Calculations on Mg2SeS in P4/mmm (bands: hse06, direction: fastest, kelvin: 600, field: 100, length: 50) with ensemble Monte Carlo (on r2SCAN's valleys corrected by HSE06) (remark: still rising where the simulation ends) yield a maximum drift velocity of electrons at 600 K of 1.05 10⁷ cm/s. Calculations on YZnPO in R-3m with ensemble Monte Carlo (on r2SCAN's valleys corrected by HSE06) (remark: with couplings borrowed from higher states) yield a maximum drift velocity of electrons at 600 K of 0.55 10⁷ cm/s, a field at which electrons reach 90% of their maximum velocity at 600 K of 770 kV/cm, an electron mobility along the field by Monte Carlo at 600 K of 11 cm²/(V s), a mean energy of electrons at 100 kV/cm and 600 K of 0.086 eV, a mean velocity of electrons over their first 50 nm at 100 kV/cm and 600 K of 0.11 10⁷ cm/s and a drift velocity of electrons at 100 kV/cm and 600 K of 0.11 10⁷ cm/s. With ensemble Monte Carlo (on r2SCAN's valleys corrected by HSE06, with an input set by hand), we obtain for niningerite (magnesium sulphide) (bands: hse06, direction: fastest, kelvin: 600, field: 100, length: 50, alpha: 0) (remark: with an input chosen by hand) a maximum drift velocity of electrons at 600 K of 1.47 10⁷ cm/s, a field at which electrons reach 90% of their maximum velocity at 600 K of 250 kV/cm, a drift velocity of electrons at 100 kV/cm and 600 K of 0.48 10⁷ cm/s, a mean energy of electrons at 100 kV/cm and 600 K of 0.090 eV, a mean velocity of electrons over their first 50 nm at 100 kV/cm and 600 K of 0.45 10⁷ cm/s and an electron mobility along the field by Monte Carlo at 600 K of 50 cm²/(V s). Calculations on tetragonal ZnMg4O5 in I4/m (bands: hse06, direction: fastest, kelvin: 600, field: 100, length: 50) with ensemble Monte Carlo (on r2SCAN's valleys corrected by HSE06) (remark: still rising where the simulation ends) yield a maximum drift velocity of electrons at 600 K of 1.96 10⁷ cm/s. Calculations on Zn2P2O7 in P-1 (bands: hse06, direction: fastest, kelvin: 600, field: 100, length: 50) with ensemble Monte Carlo (on r2SCAN's valleys corrected by HSE06) (remark: with imaginary phonons left out) yield a maximum drift velocity of electrons at 600 K of 1.79 10⁷ cm/s, a field at which electrons reach 90% of their maximum velocity at 600 K of 860 kV/cm, a field at the electrons' peak velocity at 600 K of 1100 kV/cm, a fall of the electrons' velocity between the field of its maximum and twice that field at 600 K of 29 %, a drift velocity of electrons at 100 kV/cm and 600 K of 0.22 10⁷ cm/s and a mean energy of electrons at 100 kV/cm and 600 K of 0.082 eV.